DFT results

crystal; symmetry; functional; result
Ag2PtF6; P4_2/mnm; r2SCAN meta-GGA; "average Bader volume of Ag 20.1 Å^3; average Bader volume of Pt 12.7 Å^3; average Bader volume of F 14.5 Å^3"
C20H15BrN2OS; P-1; r²SCAN+rVV10; "average Bader volume of C 10.6 Å^3; average Bader volume of H 6.4 Å^3; average Bader volume of O 17.0 Å^3; average Bader volume of N 11.9 Å^3; average Bader volume of S 30.2 Å^3; average Bader volume of Br 34.9 Å^3"
potassium pentasulfide; P2_12_12_1; r²SCAN+rVV10; "average Bader volume of K 20.8 Å^3; average Bader volume of S 27.2 Å^3"
Ba2CaF6; Immm; r2SCAN meta-GGA; "average Bader volume of Ba 23.7 Å^3; average Bader volume of Ca 12.2 Å^3; average Bader volume of F 15.9 Å^3"
La3ScSi2; Immm; r2SCAN meta-GGA; "average Bader volume of La 26.9 Å^3; average Bader volume of Sc 16.5 Å^3; average Bader volume of Si 35.2 Å^3"
La15Ge9O; P6_3mc; r2SCAN meta-GGA; "average Bader volume of La 26.5 Å^3; average Bader volume of Ge 35.0 Å^3; average Bader volume of O 13.9 Å^3"
Ba2NbS4; I4/mmm; r²SCAN+rVV10; "average Bader volume of Ba 26.7 Å^3; average Bader volume of Nb 12.2 Å^3; average Bader volume of S 29.0 Å^3"
Sn2SbSe; P4/mmm; r²SCAN+rVV10; "average Bader volume of Sn 24.4 Å^3; average Bader volume of Sb 31.3 Å^3; average Bader volume of Se 30.0 Å^3"